First-principles data

crystal & case & functional & remark & core-level O 1s binding energy (from the vacuum level of the adsorbate-free surface, calibrated to one measured line) [eV] & core-level O 1s binding-energy shift (relative to the substrate's own line) [eV] \\
\hline
a-HfO₂ with OH coverage of 6.7 nm⁻² & surface O atom (bonded to Hf, and to Si of the adsorbate; accepting an H bond from O; level with the adsorbate-free surface's top heavy atom) beside reacted SiH3Cl (split into SiH3 (on O) and Cl (on Hf)), θ = 0.84 nm⁻² & HSE06 ΔSCF on r²SCAN+rVV10 geometries & its lab check passed, but had no case like this; one small patch, and a learned potential made the glass; other products may be lower & 535.77 & 1.42 \\